Computed values

## Mg$_3$Al [#221]
DFT (r2SCAN) results
interband part of Im ε(ω) at a photon energy of 0.5 eV: 94
interband part of Im ε(ω) at a photon energy of 0.75 eV: 33
interband part of Im ε(ω) at a photon energy of 1 eV: 69
interband part of Im ε(ω) at a photon energy of 1.25 eV: 62
interband part of Im ε(ω) at a photon energy of 1.5 eV: 24
interband part of Im ε(ω) at a photon energy of 2 eV: 18

## Ca$_2$YbReO$_6$ [#14]
DFT (r2SCAN) results
magnetization: 0.092 T
electron spin polarisation at ε$_F$: 100 %

## C$_4$H$_{14}$Al$_2$N$_2$O$_{10}$P$_2$ [#14]
r2SCAN+rVV10 results
calculated E$_{gap}$: 5.9 eV

## PuO$_2$Cl$_2$ [#62]
r2SCAN shifted to the HSE06 gap results
refractive index n (λ → ∞): 2.05
high-frequency dielectric constant: 4.21
real refractive index (589 nm): 2.27
zero-frequency electronic birefringence Δn(0): 0.188
Δn(589 nm): 0.425
direct absorption onset at α = 1 μm⁻¹: 2.48 eV